crystal & method & log10 of the contact resistivity in Ω cm² \\
\hline
substitutional P on Si site 1 (2 Ti, 1 Ge and 3 Si neighbors) in plane 1 of the amorphous Ti$_{0.50}$(Si,Ge)0.50/Si$_{0.5}$Ge$_{0.5}$ interface (sample 4) & a tunnelling model on HSE06 + spin-orbit coupling & -8.84 \\
silicon contacted by amorphous Mo$_{0.33}$Si$_{0.67}$ (sample 2) with In in place of Si at site 4 of plane 2 (4 neighboring Si atoms) & a tunnelling model on HSE06 (VASP, unrelaxed) & -8.87 \\
substitutional Ga on Si site 1 (4 Si neighbors) in layer 2 of the a-Ti$_{0.50}$(Si,Ge)0.50/Si$_{0.5}$Ge$_{0.5}$ contact (sample 3) & a tunnelling model on r²SCAN (VASP, relaxed) & -9.14 \\
silicon contacted by amorphous Co$_{0.50}$Si$_{0.50}$ (sample 1) with P in place of Si at site 1 of plane 5 (4 neighboring Si atoms) & a tunnelling model on r²SCAN (our DFT code, unrelaxed) & -9.47 \\